Simulation summary

Crystal, Space group, Theory, Transverse speed of sound in a polycrystal [km/s], Elastic Debye temperature [K]
trigonal Ba₂CaMg₆Sb₆, P3̄1m, PET-OMat-S (machine-learned potential), 2.389, 248.8